w-aluminium nitride, Ca–Ti defect pair (Ca_Al–Ti_Al), charge -1, spin 1/2, about Cs symmetry, nucleus: Al with 4 N at 1.83 to 1.90 Å, 3.1 Å from the atom with the most spin, mean of 2 alike; r²SCAN on HSE06 geometries (remark: the isotropic part lacks core polarization); isotropic ²⁷Al hyperfine coupling a: 17.8 MHz; axial ²⁷Al hyperfine coupling b (A∥ = a + 2b): 0.83 MHz